DFT results

| crystal | symmetry | system | functional | ionization energy [eV] |
|---|---|---|---|---|
| Re₂SeTe₃ | P1̄ | two-dimensional crystal, 2-layer | rVV10 | 4.8 |
| Rb₂AgAuH₆ | I4/mmm | (100) surface, film 5.8 angstroms in thickness | MS-PBEl | 4.9 |